{"formula": "S₆Sn₂V", "sg": "C2/m", "case": "nanosheet, 2 layers thick", "xc": "r²SCAN+rVV10", "remark": "doubtful: the cells may differ in a second way, such as a distortion that only some of them made, so their differences needn't come from the stated change", "ionization potential [eV]": 6.3}
{"formula": "(101̄0)-oriented CuMn surface", "sg": "R3̄m", "case": "thickness t = 3.5 Å", "xc": "rev-vdW-DF2", "remark": "doubtful", "density of states within about 0.2 eV of the Fermi level [states/eV per atom]": 1.790}
{"formula": "Hg5S4Te", "sg": "I-4m2", "case": "Bi substituting for Te, 1 in 5", "xc": "DFT (LDA)", "remark": "doubtful: it includes the strain energy of another functional's geometry", "substitution energy [eV]": 1.1}
{"formula": "O₄SiTi", "sg": "F4̄3m", "xc": "PBEsol+U", "remark": "doubtful", "mean electron mass [electron masses]": 4.75}
{"formula": "Ge2SiN4", "sg": "R3m", "case": "neutral N vacancy (site 3 of 4), 28-atom cell, from the pure elements", "xc": "DFT-PBE", "defect formation energy [eV]": 2.1}
{"formula": "Ge₂SSe", "sg": "P2₁/m", "case": "nanosheet, 1-layer-thick film", "xc": "rev-vdW-DF2", "mean distance to the nearest neighbour [Å]": 2.468, "height between the outermost atoms [Å]": 2.504, "lattice constant a [Å]": 3.829, "lattice constant b [Å]": 4.292}
{"formula": "CHf₄NS₂", "sg": "P3̄m1", "case": "neutral N monovacancy, 32-atom supercell", "xc": "DFT (LDA)", "density of states within about 0.4 eV of the Fermi level [states/eV per atom]": 0.351}
{"formula": "B₂MoP₂Ta₂W₃", "sg": "Pm", "xc": "DFT-PBEsol", "volume [Å³ per atom]": 13}
{"formula": "Ge₂SiSn₃", "sg": "Imm2", "xc": "DFT-PBEsol", "density [g/cm³]": 5.246, "mean distance to the nearest neighbour [Å]": 2.587, "lattice constant a [Å]": 4.267, "lattice constant b [Å]": 4.292, "lattice constant c [Å]": 18.30, "mean distance from Ge to its 4 nearest neighbours [Å]": 2.548}
{"formula": "O₄TiW", "sg": "Cmmm", "xc": "DFT-PBE", "energy of formation [eV per atom]": -2.4}
{"formula": "(001)-oriented pyrite-type RuS₂ surface", "sg": "Pa3̄", "case": "thickness t = 8.4 Å", "xc": "DFT-PBEsol", "surface energy [J/m²]": 1.4}
{"formula": "As₃GaIn₄Sb₂", "sg": "Cm", "xc": "DFT (LDA)", "volume [Å³ per atom]": 29}